Formula & Symmetry & System & Method & Remark & ΔE_sub [eV] \\
\hline
ordered MgSe₀.₇₅S₀.₂₅ & Pm-3m, no. 221 & antimony substitutional on sulfur (SbS), 1 in 4 & PBE & - & 3.45 \\
HfZrN & Pmn2₁, no. 31 & carbon substitutional on nitrogen (CN), 1 in 8 & MACE-MPA-0 (machine-learned potential) & - & 1.76 \\
CdI2-type PtSe₂ & - & phosphorus substitutional on selenium (PSe), 1 in 18 & PET-OMAD-S (machine-learned potential) & doubtful: it includes the strain energy of another functional's geometry & 0.24 \\
Ga3PAsSb & P3m1 & Sn substituting for Sb, 1 in 4 & PBE & doubtful & 0.52 \\
WMoS4 & P-6m2 & N substituting for S (next to 3 W), 1 in 16 & PBE+D3(BJ) & - & 1.67 \\
Ti2ReRu & Fm-3m & W substituting for Re, 1 in 8 & PBE & - & 1.11 \\
Mg₂BeZn₂S₅ & R3m, no. 160 & arsenic substitutional on sulfur (AsS) (next to 1 Be and 3 Zn), 1 in 20 & LDA & doubtful: it includes the strain energy of another functional's geometry & 3.18 \\
zinc-blende InSb & - & tin substitutional on antimony (SnSb), 1 in 16 & PBEsol & doubtful & 0.54 \\
ordered Ge₀.₃Si₀.₇ & Cm, no. 8 & gallium substitutional on germanium (GaGe) (site 1 of 3), 1 in 9 & PBEsol & - & 0.54 \\
face-centered cubic In & - & substitutional mercury (HgIn), 1 in 27 & PBE & doubtful: it includes the strain energy of another functional's geometry & -0.28 \\
Ge2SSe & Pmn21 & I substituting for S, 1 in 8 & rVV10 & - & 0.87 \\
IrNi3GeSi3 & Pm & Al substituting for Si (next to 2 Ge, 1 Ir and 5 Ni), 1 in 12 & r²SCAN & doubtful: it includes the strain energy of another functional's geometry & -0.14 \\